Computed values

With r2SCAN+rVV10, we obtain for tetragonal HgCdZn2S4 (I-42m, No. 121) a bulk elastic modulus of 71 GPa. With PBEsol, we obtain for tetragonal LaAg4Cd7 (I41/a, No. 88) a bulk elastic modulus of 80 GPa. Calculations on rhombohedral Sn4Bi (R-3m, No. 166) with r²SCAN yield a bulk elastic modulus of 51 GPa. With r2SCAN+U, we obtain for La2Cu2O5 (C2/c) a bulk elastic modulus of 146 GPa. Calculations on B2 PdIn with PBEsol yield a bulk elastic modulus of 137 GPa. With r2SCAN+rVV10, we obtain for TiS3 (P21/m) a bulk elastic modulus of 44 GPa. Calculations on löllingite (iron diarsenide) with r²SCAN yield a bulk elastic modulus of 150 GPa. Calculations on rhombohedral HfV(BO3)2 (R-3, No. 148) with r2SCAN+U yield a bulk elastic modulus of 161 GPa.